Computed values

Task: estimate the r2SCAN on HSE06 geometries result for a F–Ti defect pair (F_i–Ti_Zr) in monoclinic ZrO2 (space group P21/c) (charge -2, spin 1/2, about C1 symmetry, nucleus: Zr with 7 O at 2.03 to 2.33 Å, 3.74 Å from the atom with the most spin) (remark: hardly checked against measurements for such a metal; the isotropic part is numerically unsure by about 3 MHz; the isotropic part lacks core polarization; in a test radical the isotropic part was over 25% off the all-electron value).
Answer: isotropic component of the ⁹¹Zr hyperfine tensor -4.76 MHz